Simulation summary

| Crystal | Symmetry | Case | Functional | Remark | Maximum zone-center phonon frequency (no LO-TO splitting) [1/cm] |
|---|---|---|---|---|---|
| Ba₃Mg₂Cu₂As₄ | P3̄m1, no. 164 | - | PBEsol | without LO-TO splitting | 281 |
| CaRuCuSi₂ | I4̄m2, no. 119 | - | PBEsol | without LO-TO splitting | 394 |
| Ge₄SSe₂Te | I4̄2m, no. 121 | - | PBEsol | without LO-TO splitting | 212 |
| SrZn₆ | P4/mmm, no. 123 | - | PBEsol | without LO-TO splitting | 200 |
| C18H12Br4 | P-1 | - | rVV10 | without LO-TO splitting | 3128 |
| TiMnPtTl | F4̄3m, no. 216 | - | PET-OMat-S (machine-learned potential) | without LO-TO splitting | 150 |
| AlGaIn₆N₆P₂ | Cm, no. 8 | - | SevenNet-0 (machine-learned potential) | without LO-TO splitting | 525 |
| Zr₅Ge | P6̄2m, no. 189 | - | PBEsol | without LO-TO splitting | 198 |
| KIn3Sb2Te2 | P-4m2 | - | PET-MAD-S 1.6 (machine-learned potential) | without LO-TO splitting | 186 |
| GdSbO4 | I41/a | - | MACE-MPA-0+D3(BJ) (machine-learned potential) | without LO-TO splitting | 702 |
| CdHfPd₂ | Fm3̄m, no. 225 | - | LDA | without LO-TO splitting | 168 |
| Cd₂Si₂Sb₃P | C2, no. 5 | - | PET-MAD-S 1.6 (machine-learned potential) | without LO-TO splitting | 431 |
| Pd₅P | C2/m, no. 12 | - | r2SCAN | without LO-TO splitting | 373 |
| HfZrZn12In2 | I4/mmm | - | MACE-MPA-0 (machine-learned potential) | without LO-TO splitting | 176 |
| HfTiNb2Si4 | Pmmm | - | MACE-MPA-0 (machine-learned potential) | without LO-TO splitting | 372 |
| Ti₄CoAg₃ | P4/mmm, no. 123 | - | PBEsol | doubtful: it relaxed to a cell whose proportions differ from the given one's by over 8%; without LO-TO splitting | 257 |
| HgF | I4/mmm, no. 139 | - | r2SCAN+D3(BJ) | without LO-TO splitting | 337 |
| SnS₂ | - | 2D sheet | LDA | without LO-TO splitting | 361 |
| Cu₂ZnGeSTe₃ | Cm, no. 8 | - | MACE-MPA-0 (machine-learned potential) | without LO-TO splitting | 274 |
| C₄H₅N₃Se | P1̄, no. 2 | at 4.5 GPa | rVV10 | without LO-TO splitting | 3165 |
| ordered SnSe₀.₄Te₀.₆ | Immm, no. 71 | - | PET-OMat-S (machine-learned potential) | without LO-TO splitting | 130 |
| Al₂SnTe | I4̄2d, no. 122 | - | PBEsol | without LO-TO splitting | 334 |
| Sn₃Si₂GeN₈ | Cm, no. 8 | at 10 GPa | r2SCAN+D3(BJ) | without LO-TO splitting | 951 |
| Sr₃Mg₂Cu₂As₄ | P3̄m1, no. 164 | - | PET-OMat-S+D3(BJ) (machine-learned potential) | without LO-TO splitting | 293 |
| Cu₂InSn | Amm2, no. 38 | - | PET-OMat-S (machine-learned potential) | without LO-TO splitting | 186 |
| NaNCO | R3m, no. 160 | - | LDA | without LO-TO splitting | 2283 |
| Li₂GeO₃ | Cc, no. 9 | - | SevenNet-l3i5 (machine-learned potential) | without LO-TO splitting | 749 |
| VMnGaC | P6̄m2, no. 187 | - | PET-OMat-S (machine-learned potential) | without LO-TO splitting | 682 |
| Li₂PbO₃ | Cmc2₁, no. 36 | on the lattice of Li2GeO3 | PBEsol | without LO-TO splitting | 697 |
| B2 AgSc | Pm-3m | -1% biaxial strain in the (001) plane | PET-OMat-S (machine-learned potential) | without LO-TO splitting | 162 |
| ZnAc₂O₄ | I4/mmm, no. 139 | - | SevenNet-0 (machine-learned potential) | without LO-TO splitting | 543 |
| Sc₄BiS₃ | Pmmm, no. 47 | - | MACE-MPA-0 (machine-learned potential) | without LO-TO splitting | 362 |